Calculated properties

| compound | case | method | remark | result |
|---|---|---|---|---|
| amorphous Si3N4 with 4.3 F and 4.3 NH per nm² | etch step (*N)SiF3 + CF4(g) → *N(CF3) + SiF4(g) (CF4 breaking the last Si-N back bond; once the site has reacted with 2 HF), at the Si that starts bonded to F at 1.57, F at 1.58, F at 1.58 and N at 1.67 Å, whose 1.67 Å bond breaks, 1.16 nm² cell | HSE06-D3(BJ)//r²SCAN+rVV10 | its edge-sharing tetrahedra may be unusually reactive; one patch of a glass that a learned potential made; one site of one small amorphous model; the surface is metastable, as it has a lower form | computed thin-slab band gap including surface states after the reaction step and removal of any gaseous product 5.11 eV; highest occupied energy level of the slab relative to vacuum after the reaction step and removal of any gaseous product -7.04 eV; position of the slab's lowest empty electronic level after the step and loss of any gaseous product (vacuum level set to zero) -1.93 eV |
| clean (110) face of SnO<sub>2</sub> in the tetragonal rutile structure | etch step *Sn + *OH + HF(g) → *Sn-F + H2O(g) (HF turning OH into H2O; once the site has reacted with 1 HF), lateral cell size: 1.29 nm² | HSE06-D3(BJ)//r²SCAN+rVV10 | sensitive to the slab's thickness | computed pre-reaction bandgap of the thin slab with surface states 2.44 eV; highest occupied level of the slab relative to the vacuum level before reaction -8.72 eV; vacuum-aligned LUMO level of the starting slab -6.28 eV; computed thin-slab band gap including surface states after the reaction step and removal of any gaseous product 2.27 eV; highest occupied energy level of the slab relative to vacuum after the reaction step and removal of any gaseous product -9.13 eV; position of the slab's lowest empty electronic level after the step and loss of any gaseous product (vacuum level set to zero) -6.86 eV |
| Si(110), with one F on each top Si atom | etch step (*Si)(*SiF)2SiF + F2(g) → (*Si)(*SiF)SiF2 + *SiF2 (F2 breaking the Si-Si chain bond), 1.25 nm² cell | HSE06-D3(BJ)//r²SCAN+rVV10 | its k-points omit Γ, so the gap may be too wide | computed pre-reaction bandgap of the thin slab with surface states 2.43 eV; highest occupied level of the slab relative to the vacuum level before reaction -7.36 eV; vacuum-aligned LUMO level of the starting slab -4.93 eV; computed electronic gap of the thin slab model at the TS geometry, counting surface states 1.46 eV |
| otherwise clean AlN(11-20) | reaction H2O(g) + C2H5* → OH* + C2H6(g) (exchange with a surface group; the molecule's H atom bonds to the surface group's C atom, and the rest of the molecule stays on the surface) at a surface Al atom, adsorbate on an adjacent N: H, cell area: 1.07 nm² | HSE06-D3(BJ)//r²SCAN+rVV10 | its k-points omit Γ, so the gap may be too wide | computed pre-reaction bandgap of the thin slab with surface states included 4.04 eV; highest occupied level of the slab relative to the vacuum level before the reaction -6.12 eV; E<sub>LUMO</sub> − E<sub>vac</sub> of the slab before reaction -2.08 eV; computed band gap of the thin slab after the reaction step (surface states included, any gas-phase product removed) 4.31 eV; highest occupied level of the slab relative to the vacuum level after the reaction and removal of any gaseous product -6.47 eV; slab ε<sub>LUMO</sub> referenced to the vacuum level (after the step, any evolved gas removed) -2.16 eV |
| InAs(110) (clean surface) | etch step CH3Cl(g) → CH3 (on 1 As) + Cl (on 1 In) (CH3Cl breaking its C-Cl bond), lateral cell size: 1.57 nm² | HSE06-D3(BJ)//r²SCAN+rVV10 | its k-points omit Γ, so the gap may be too wide | computed pre-reaction bandgap of the thin slab with surface states 1.99 eV; highest occupied level of the slab relative to the vacuum level before reaction -5.54 eV; vacuum-aligned LUMO level of the starting slab -3.55 eV; computed electronic gap of the thin slab model at the TS geometry, counting surface states 2.01 eV; computed energy gap E<sub>g</sub> of the thin slab with its surface states after reaction, before product desorption 1.99 eV |
| bare GaN(10-10) | etch step F2(g) → 2 F (each on 1 Ga) (F2 breaking its F-F bond), 0.99 nm² cell | HSE06-D3(BJ)//r²SCAN+rVV10 | - | computed pre-reaction bandgap of the thin slab with surface states 2.82 eV; highest occupied level of the slab relative to the vacuum level before reaction -6.32 eV; vacuum-aligned LUMO level of the starting slab -3.50 eV; computed energy gap E<sub>g</sub> of the thin slab with its surface states after reaction, before product desorption 1.78 eV |
| hydroxylated MgO(111), with 13.1 bridging OH per nm² | etch step *Mg + *OH + HF(g) + HF(g) → *Mg-F + HF(g) + H2O(g) (HF turning OH into H2O, with a second HF as the proton's relay), 0.91 nm² cell | HSE06-D3(BJ)//r²SCAN+rVV10 | - | computed pre-reaction bandgap of the thin slab with surface states 3.84 eV; highest occupied level of the slab relative to the vacuum level before reaction -4.51 eV; vacuum-aligned LUMO level of the starting slab -0.67 eV |
| α-quartz SiO<sub>2</sub>(0001) with a surface F density of 9.7 nm⁻² | etch step (*O)SiF3 + *Si-F → *O-*Si + SiF4(g) (SiF4 leaving, with a neighbour's F; once the site has reacted with 1 HF), lateral cell size: 1.44 nm² | HSE06-D3(BJ)//r²SCAN+rVV10 | one edge is a state of the slab's back | computed pre-reaction bandgap of the thin slab with surface states 7.74 eV; highest occupied level of the slab relative to the vacuum level before reaction -10.19 eV; vacuum-aligned LUMO level of the starting slab -2.46 eV; computed electronic gap of the thin slab model at the TS geometry, counting surface states 7.67 eV; computed thin-slab band gap including surface states after the reaction step and removal of any gaseous product 7.61 eV; highest occupied energy level of the slab relative to vacuum after the reaction step and removal of any gaseous product -9.95 eV |
| monoclinic HfO<sub>2</sub>(-111) bearing 2.3 terminal OH and 2.3 bridging OH per nm² (hydroxylated) | reaction O-H* + O-AlMe2* → (O)2AlMe* + CH4 (later ligand exchange; following O-H* + AlMe3 → O-AlMe2* + CH4; the grafted Al is bonded to one O and one OH of the surface), computational cell spanning 1.31 nm^2 | HSE06-D3(BJ)//r²SCAN+rVV10 | - | computed pre-reaction bandgap of the thin slab with surface states included 5.36 eV; highest occupied level of the slab relative to the vacuum level before the reaction -7.18 eV; E<sub>LUMO</sub> − E<sub>vac</sub> of the slab before reaction -1.82 eV; computed E<sub>gap</sub> (thin slab, incl. surface states, TS) 5.39 eV; computed band gap of the thin slab after the reaction step (surface states included, any gas-phase product removed) 5.49 eV; highest occupied level of the slab relative to the vacuum level after the reaction and removal of any gaseous product -7.51 eV |
| hydroxylated monoclinic ZrO<sub>2</sub> (-111) with a bridging OH density of 4.5 nm⁻² | reaction O-H* + AlMe2(OiPr) → O-AlMe(OiPr)* + CH4 (first ligand exchange), computational cell spanning 1.33 nm^2 | HSE06-D3(BJ)//r²SCAN+rVV10 | - | computed pre-reaction bandgap of the thin slab with surface states included 5.54 eV; highest occupied level of the slab relative to the vacuum level before the reaction -7.23 eV; E<sub>LUMO</sub> − E<sub>vac</sub> of the slab before reaction -1.68 eV; computed E<sub>gap</sub> (thin slab, incl. surface states, TS) 4.55 eV; computed band gap of the thin slab after the reaction step (surface states included, any gas-phase product removed) 5.49 eV; highest occupied level of the slab relative to the vacuum level after the reaction and removal of any gaseous product -7.16 eV |
| Ge(110), with one H on each top Ge atom | etch step (*Ge)(*GeH)2GeH + Cl2(g) → (*Ge)(*GeH)GeHCl + *GeHCl (Cl2 breaking the Ge-Ge chain bond), 1.36 nm² cell | HSE06-D3(BJ)//r²SCAN+rVV10 | its k-points omit Γ, so the gap may be too wide | computed pre-reaction bandgap of the thin slab with surface states 2.47 eV; highest occupied level of the slab relative to the vacuum level before reaction -5.14 eV; vacuum-aligned LUMO level of the starting slab -2.67 eV; computed thin-slab band gap including surface states after the reaction step and removal of any gaseous product 2.36 eV; highest occupied energy level of the slab relative to vacuum after the reaction step and removal of any gaseous product -5.50 eV; position of the slab's lowest empty electronic level after the step and loss of any gaseous product (vacuum level set to zero) -3.14 eV |
| bare amorphous InGaZnO4 | reaction AlMe2(OiPr) → AlMe(OiPr)* + Me* (dissociative adsorption), 1.16 nm² cell | HSE06-D3(BJ)//r²SCAN+rVV10 | one patch of a glass that a learned potential made | computed pre-reaction bandgap of the thin slab with surface states included 2.99 eV; highest occupied level of the slab relative to the vacuum level before the reaction -8.03 eV; E<sub>LUMO</sub> − E<sub>vac</sub> of the slab before reaction -5.04 eV; computed E<sub>gap</sub> (thin slab, incl. surface states, TS) 2.68 eV; computed band gap E<sub>g</sub> of the thin slab with its surface states in the product-adsorbed configuration 2.96 eV |